According to RPBE, GeTe (#160) (polar rhombohedral phase, uniaxial tensile stress along [21̄1̄0], lateral stresses relaxed) (remark: not checked against measurements; in r2SCAN an instability sets in before the peak) has an ε_eng at peak tensile stress of 20 %.